DFT results

Crystal	Space group	Case	Functional	Result
Ru₂NiAl₂	I4mm	neutral Al monovacancy (V_{Al}) (8-fold site), 25-atom cell	DFT (LDA)	density of states within about 0.4 eV of the Fermi energy 1.105 states/eV per atom
ZrTiVN3	P3m1	S substituting for N (next to 3 Ti and 3 V), 1 in 12	DFT (PBEsol)	density of states within about 0.4 eV of the Fermi energy 0.452 states/eV per atom
C15 TaCo2	Fd-3m	Sb substituting for Co, 1 in 16	DFT (r2SCAN)	density of states within about 0.4 eV of the Fermi energy 1.012 states/eV per atom; spin polarisation near the Fermi level 1.64 %; total spin magnetic moment of the cell 24.47 μB; largest on-site spin moment 1.571 μB
Y₃Fe₂Ge₇	P2/m	neutral Ge monovacancy (V_{Ge}) (site 2 of 4), 24-atom cell	DFT (r2SCAN)	density of states within about 0.4 eV of the Fermi energy 0.561 states/eV per atom; spin polarisation near the Fermi level -23.54 %; total spin magnetic moment of the cell 6.853 μB; largest on-site spin moment 2.090 μB